Computed values

A neutral Si vacancy in Ni4GeSi (space group P4mm) (24-atom cell, from the pure elements) was studied in r2SCAN meta-GGA, where its formation energy equals 3.16 eV. A neutral carbon vacancy (site 4 of 5) in TiSi4C5 (space group Cm) (supercell size: 30 atoms, reference: pure elements) was studied in MACE-MPA-0 (machine-learned potential), where its formation energy equals 1.25 eV. Within r2SCAN meta-GGA, a neutral Sc vacancy (next to 3 S and 3 Se) in Sc4SeS3 (space group P63/mmc) (48-atom cell, from the pure elements) is found to have a formation energy of 1.33 eV. A neutral antimony vacancy (site 1 of 6) in ordered In0.5Ga0.5Sb (space group Pm) (supercell size: 24 atoms, reference: pure elements) was studied in PET-OMat-S (machine-learned potential), where its formation energy equals 2.12 eV. A neutral Ga-on-Sb antisite (next to 2 Al and 2 Ga) in Ga5Al2As3Sb4 (space group Imm2) (28-atom cell, from the pure elements) was studied in DFT (PBEsol) (remark: doubtful), where its formation energy equals 1.30 eV. A neutral gallium vacancy in GaCoFeSi (space group F-43m) (supercell size: 32 atoms, reference: pure elements) was studied in DFT (PBEsol), where its formation energy equals 0.81 eV. A neutral Sc vacancy in Ba3Sc2TaO9 (space group P-3m1) (30-atom cell, from the pure elements) was studied in PET-MAD-S 1.6 (machine-learned potential), where its formation energy equals 15.87 eV. A neutral silicon vacancy (site 3 of 4) in Ge5Si7 (space group P-4m2) (supercell of 48 atoms, under germanium-rich conditions) was studied in DFT (PBEsol), where its formation energy equals 2.90 eV. A neutral magnesium-on-copper antisite (next to 4 Cu, 4 Mg and 4 Pd) in Cu3Pd3Mg2 (space group Pmmm) (supercell size: 32 atoms, reference: pure elements) was studied in r2SCAN+D3(BJ)-ATM, where its formation energy equals -0.25 eV. The neutral vanadium self-interstitial in Ni3Pd4VGe4 (space group Amm2) (supercell size: 36 atoms, reference: pure elements) was studied in MACE-MPA-0 (machine-learned potential), where its formation energy equals 1.94 eV. A neutral indium-on-silver antisite in In4CuAg (space group Cccm) (supercell size: 36 atoms, reference: pure elements) was studied in r2SCAN+SOC (remark: doubtful), where its formation energy equals 0.59 eV. Within HSE06 hybrid DFT, a neutral iodine vacancy (next to 1 Ge and 2 Sr) in a sheet of SrGe2I6 (supercell size: 27 atoms, reference: pure elements) (remark: doubtful: it includes the strain energy of another functional's geometry) is found to have a formation energy of 2.68 eV. Within r2SCAN meta-GGA, a neutral W vacancy in TaWSi (space group Pnma) (24-atom cell, from the pure elements) is found to have a formation energy of 0.87 eV. Within r2SCAN meta-GGA, a neutral barium-on-sodium antisite (8-fold site) in Ba6Na16N (space group Im-3m) (supercell size: 46 atoms, reference: pure elements) is found to have a formation energy of 0.33 eV. A neutral gallium vacancy in GaIn2PAs2 (space group P1) (supercell size: 36 atoms, reference: pure elements) was studied in DFT (PBEsol), where its formation energy equals 3.44 eV. A neutral C vacancy (next to 6 Hf) in Hf5ZrC3N3 (space group Amm2) (24-atom cell, from the pure elements) was studied in optB88-vdW (remark: doubtful: it includes the strain energy of another functional's geometry), where its formation energy equals 2.22 eV.